Calculations on a substitutional fluorine impurity at the oxygen site (site 3 of 6) in YLa3O6 [P3m1] (site fraction 1/18) with LDA yield a lattice constant a of 3.853 Å, a lattice constant c of 11.62 Å, a mean distance from the doped site to its 6 nearest neighbours of 2.758 Å and a change in volume per atom of 0.252 %.
With PBE, we obtain for Cl substituting for C (next to 1 Nb and 5 Ta) in Ta3NbC4 [Cmmm] (1 in 16) a lattice constant a of 6.413 Å, a lattice constant b of 9.051 Å, a lattice constant c of 3.201 Å, a mean distance from the doped site to its 6 nearest neighbours of 2.525 Å and a change in volume per atom of 3.323 %.
Calculations on W4S4Se3Te [Pm] with r2SCAN+rVV10 yield a lattice constant a of 5.627 Å, a lattice constant b of 3.267 Å, a lattice constant c of 13.15 Å and a β of the conventional cell of 90.69 °.
With PBEsol, we obtain for Ga2S2Te [I41md] a lattice constant a of 7.078 Å and a lattice constant c of 10.16 Å.
Calculations on a substitutional germanium impurity at the gallium site (site 2 of 3) in AlGa3O6 [R3] (dopant: Ge, 8.33%) with r2SCAN yield a lattice constant a of 4.950 Å, a lattice constant c of 13.38 Å, a mean distance from the doped site to its 6 nearest neighbours of 2.055 Å and a change in volume per atom of 1.305 %.
Calculations on a (10-10) film of BaMg2 (about 11 Å thick) with PBEsol yield a lattice constant a of 6.553 Å, a lattice constant b of 10.44 Å, a mean distance to the nearest neighbour of 3.297 Å and a height between the outermost atoms of 9.498 Å.
With PBE+D3(BJ), we obtain for Al2TeSe [R3m] a lattice constant a of 3.903 Å and a lattice constant c of 24.97 Å.
With r2SCAN, we obtain for MoZrN2 [P-6m2] a lattice constant a of 3.640 Å and a lattice constant c of 4.466 Å.
With PBEsol, we obtain for a substitutional tantalum impurity at the molybdenum site in Mo3WZrHf [R3m] (site fraction 1/12) a lattice constant a of 5.315 Å, a lattice constant c of 13.11 Å, a mean distance from the doped site to its 6 nearest neighbours of 2.693 Å and a change in volume per atom of 0.664 %.
With PBE, we obtain for Al2GaIn2Sb5 [R3m] a lattice constant a of 4.518 Å, a lattice constant c of 55.38 Å, a density of 4.896 g/cm³, a mean distance to the nearest neighbour of 2.738 Å and a shortest distance between two atoms of 2.694 Å.
Calculations on a substitutional antimony impurity at the lead site in altaite (lead telluride) (dopant: Sb, 6.25%) with PBEsol yield a lattice constant a of 6.425 Å, a mean distance from the doped site to its 6 nearest neighbours of 3.124 Å and a change in volume per atom of -0.534 %.
As measured, Sm (R-3m) has a = 3.626, c = 26.18 Å (rhombohedral, hexagonal axes) and a density of 7.54 g/cm³ (alpha, rhombohedral). With PBE, we obtain for Sm [R-3m] a lattice constant a of 3.801 Å, a lattice constant c of 27.65 Å, a density of 6.497 g/cm³, a mean distance to the nearest neighbour of 3.774 Å and a shortest distance between two atoms of 3.772 Å.
Calculations on a substitutional silver impurity at the silicon site in GeSiO4 [P21/c] (site fraction 1/6) with PBEsol yield a lattice constant a of 5.201 Å, a lattice constant b of 4.366 Å, a lattice constant c of 5.207 Å, a mean distance from the doped site to its 6 nearest neighbours of 2.008 Å and a change in volume per atom of 4.136 %.
Calculations on RuHfP [P31m] with r2SCAN yield a lattice constant a of 6.388 Å and a lattice constant c of 3.780 Å.
Calculations on HfZrGe2O8 [I-4] with PBEsol yield a lattice constant a of 4.856 Å and a lattice constant c of 10.49 Å.
With PBEsol, we obtain for a sheet of InTe a lattice constant a of 4.289 Å and a height between the outermost atoms of 5.539 Å.